amorphous indium gallium zinc oxide with an atomic ratio of In:Ga:Zn = 1:4:1, Ga atom (bonded to 4 O; 2.31 Å from the defect) at interstitial H (charge +1; as a hydroxyl; nearest metals Ga at 2.3 Å, Zn at 2.3 Å, Ga at 2.4 Å, Ga at 2.5 Å and In at 2.8 Å) by r2SCAN (remark: not checked against measurements; a learned potential made the glass; without the cell's charged background, about 0.2 eV higher per unit of positive charge; with the core hole its sign may differ) → Ga 1s binding energy shift in the initial-state approximation, relative to the Ga mean in the pristine film -0.15 eV, Ga 1s BE shift (initial state only, same atom, defective minus pristine) 0.31 eV